First-principles data

According to r²SCAN + T-matrix and Boltzmann transport, Mg on the C site (Mg_C) in 3C-carborundum (No. 216) (uncharged defect, magnesium relaxed away from the ideal site, effectively an interstitial with an adjacent vacancy) (remark: this method missed its lab check; may not be converged in the phonon mesh) has a defect density required to reduce the lattice thermal conductivity by 10% at room temperature of 2.2e+18 per cm³ and a defect density required to reduce the lattice thermal conductivity by 50% at room temperature of 3.9e+19 per cm³.